Computed values

## α-cristobalite SiO2(101) with 4.9 single silanols per nm², band of the O-H stretch of OH bonded to Si (one mode per cell) at the reacting site after the step O-HfCl3* + N2H4 → O-HfCl2(NHNH2)* + HCl (earlier: HfCl4 binds at O-H and loses Cl as HCl), 1.6 nm² cell
PBEsol results
remark: the product may have lower forms
d_avg of the bonds involved in the stretching mode: 0.976 Å

## gaseous SiClBr2I, name: dibromochloroiodosilane
PBE0-D3(BJ)//ωB97X-D3(BJ) results
first vertical ionization energy: 9.75 eV
adiabatic IE: 9.58 eV

## underdense amorphous InGaZnO₄ of density 5.53 g/cm³, In atom (bonded to 6 O; 3.09 Å from the defect) at interstitial H (charge -1; as a hydroxyl; nearest metals Zn at 2.6 Å, In at 2.8 Å, Ga at 2.9 Å, Ga at 2.9 Å and In at 3.1 Å)
HSE06 on r²SCAN geometries results
remark: such values missed their lab check, which had only other elements; a learned potential made the glass; it may ionize in a larger cell; metals trap two of the electrons, and in HSE06 such forms are almost never as stable as charge +1
nuclear quadrupole interaction constant C_Q(¹¹⁵In): -156 MHz

## gas-phase reaction Ru(EtCp)Et(CO)2 + NH3 → Ru(EtCp)(NH2)(CO)2 + C2H6
PBE0-D3(BJ) results
remark: not checked against measurements
reaction enthalpy change, ΔH_rxn (298 K): 15.4 kJ mol⁻¹
reaction entropy change at 298 K, 1 bar: 12 J/(mol K)

## hexagonal MoSi₂(101̄1) surface reaction MoO(OH)Br₂(ad) + H(ad) → MoOBr₂(ad) + H₂O(ad) (Si termination)
optB88-vdW//rev-vdW-DF2 results
remark: this method puts whole depositions too far uphill
reaction energy with each species adsorbed separately: 0.37 eV

## gas-phase dissociation SnCl3(NEt2) → SnCl2(NEt2) + Cl
B2GP-PLYP-D3(BJ)//ωB97X-D3(BJ) results
remark: not checked against measurements
0 K bond dissociation energy: 3.26 eV

## reaction Mo(N(CH3)2)3(NH)* → Mo(HN(CH3)2)(N(CH3)2)2N* on Mo/N-terminated β-Mo2N(001)
optB88-vdW//rev-vdW-DF2 results
remark: the same calculation in rev-vdW-DF2 missed its lab check
activation barrier relative to the adsorbed reactant: 1.47 eV

## C-doped bcc W Σ75 (3 4̄ 0)/(2 1̄1 10) 52.2° asymmetric GB, lowest arrangement found, 2.66 solute atoms per nm²
r2SCAN results
closest C-W approach: 2.01 Å
mean Bader charge on solute C: -1.57 e
mean volume of the Voronoi polyhedra centred on solute carbon atoms: 11.2 Å³

## gaseous AlMe2(NHMe), name: dimethyl(methylamido)aluminium
ωB97X-D3(BJ) results
Al Hirshfeld charge: 0.57 e
net charge on each methyl ligand from Hirshfeld population analysis: -0.19 e
Hirshfeld charge on the methylamido ligand: -0.19 e

## loss of one H atom from adsorbed CH₃NHCH₂ to the Ru(0001) surface, leaving CH₃NHCH* and H*
optB88-vdW//rev-vdW-DF2 results
remark: not checked against measurements
reaction energy with each species adsorbed separately: -0.19 eV

## aqueous cleavage of the In-O bond of In(OH)2(H2O)-OZn(OH)(H2O)2 (a cluster model of an oxide of In, Ga, Zn or Sn, such as IGZO or ITO) by H2O2 (keeping its O-O bond), 3 further explicit waters, etchant at 1 mol/L, a path on which the metal first binds the new group
LC-ωPBE-D3(BJ)/SMD//B3LYP-D4 results
remark: this method missed its lab check; the metal has fewer neighbors than in many solids, so may react far more easily than its film; the metal may hold too few waters; ωB97M-V's barriers on metals are below measured ones; forms with a further bridge, which can be much lower, were left out
Gibbs free energy barrier at 25 °C (largest rise from the reactants or any preceding minimum): 39.6 kJ mol⁻¹
common logarithm of the transition-state theory (TST) rate per bond per second in 1 molar etchant at 25 °C: 5.9

## gas-phase reaction Cu(acac)(PEt3) → Cu(acac) + PEt3, acac: acetylacetonato
a collision-limit estimate on r²SCAN-D4//PBE0-D3(BJ) results
remark: not checked against measurements
upper-limit estimate of log10(k∞ / s⁻¹) at T = 200 °C: -4.9
upper-limit estimate of log10(k∞ / s⁻¹) at T = 300 °C: -0.8
upper-limit estimate of log10(k∞ / s⁻¹) at T = 400 °C: 2.1